Computed values

Calculations on SbGaAs$_2$ (P3m1) with PBE+D3(BJ) yield a lowest optical phonon at the zone centre (negative if imaginary) of 18.35 cm⁻¹. Calculations on ZrTiO4 (Cmmm) (+1.6% biaxial strain in the (100) plane) with rigid-ion Morse (force field) yield a lowest optical phonon at the zone centre (negative if imaginary) of 151.0 cm⁻¹. With PBEsol, we obtain for YF$_3$ (P$\bar{3}$m1) (under 12 GPa) a lowest optical phonon at the zone centre (negative if imaginary) of 132.0 cm⁻¹. With SevenNet-0+D3(BJ) (machine-learned potential), we obtain for Sc$_2$AlN$_3$ (I4/mmm) (uniaxially strained by +3% along [110], zero transverse strain) a lowest optical phonon at the zone centre (negative if imaginary) of -201.2 cm⁻¹. With PBEsol, we obtain for zircon-type ScPO$_4$ (uniaxially strained by +1.5% along [110], zero transverse strain) a lowest optical phonon at the zone centre (negative if imaginary) of 125.5 cm⁻¹, a mean electronic relative permittivity of 3.831 and a long-wavelength refractive index (mean over directions) of 1.957. Calculations on ordered Cd$_{0.5}$Zn$_{0.5}$Te (R3m) with PBEsol yield a lowest optical phonon at the zone centre (negative if imaginary) of 29.46 cm⁻¹. Calculations on LaZnPO (P4/nmm) (-1% isotropic strain within the (100) plane) with PET-OMAD-S (machine-learned potential) yield a lowest optical phonon at the zone centre (negative if imaginary) of 47.14 cm⁻¹. With PBE, we obtain for Cd$_5$HgSe$_2$Te$_4$ (P3m1) a lowest optical phonon at the zone centre (negative if imaginary) of 14.87 cm⁻¹. Calculations on a 2D form of BiSbTe$_3$ with PBEsol yield a lowest optical phonon at the zone centre (negative if imaginary) of 42.56 cm⁻¹. With rVV10, we obtain for SnF$_2$Br$_2$ (Cmmm) (-1.2% isotropic strain within the (010) plane) a lowest optical phonon at the zone centre (negative if imaginary) of 47.12 cm⁻¹. With SevenNet-0 (machine-learned potential), we obtain for Nb6CN2 (P312) a lowest optical phonon at the zone centre (negative if imaginary) of 117.5 cm⁻¹. Calculations on a 2D form of GaSe (uniaxial strain of -0.8% parallel to the shortest primitive vector) with PET-MAD-S 1.6+D3(BJ) (machine-learned potential) yield a lowest optical phonon at the zone centre (negative if imaginary) of 53.14 cm⁻¹.